{"formula": "rhombohedral VGe2Sb", "sg": "R3m", "case": "(11-20) face, t_film = 3.6 Å", "xc": "PBEsol", "surface energy [J/m²]": 0.77}
{"formula": "monoclinic GeCSi10", "sg": "Cm", "xc": "MACE-MPA-0 (machine-learned potential)", "E_f [eV/atom]": 0.12}
{"formula": "zinc blende gallium arsenide", "case": "neutral gallium vacancy defect (v_{Ga}), calculated in a cell of 54 atoms", "xc": "PBEsol", "remark": "doubtful", "total magnetization of the cell [μ_B]": 0.211, "maximum spin magnetic moment on a single atom [μ_B]": 0.013}
{"formula": "trigonal ordered W0.75Mo0.25S0.5Se1.5", "sg": "P3m1", "case": "neutral sulfur-on-tungsten antisite (S_{W}) (site 2 of 3), calculated in a cell of 36 atoms", "xc": "PBE+D3(BJ)", "remark": "doubtful", "total magnetization of the cell [μ_B]": 0.132, "maximum spin magnetic moment on a single atom [μ_B]": 0.036}